Simulation summary

Formula; Space group; Case; Theory; Remark; E_f [eV]
TiHf5NbC7; Cm; neutral Hf monovacancy (site 5 of 5), 42-atom supercell, referenced to the pure elements; PBEsol; -; 9.88
Sc5Ru4Ga; P4/mmm; neutral Sc vacancy (site 3 of 3), 40-atom cell, from the pure elements; OFR2; doubtful: it includes the strain energy of another functional's geometry; 3.52
WMoRu5Co; Amm2; neutral Ru vacancy (site 1 of 3), 32-atom cell, from the pure elements; r²SCAN; -; 2.88
TiCo2NiSi2; P21/m; neutral C interstitial, 24-atom cell, from the pure elements; PET-OMat-S (machine-learned potential); -; 0.94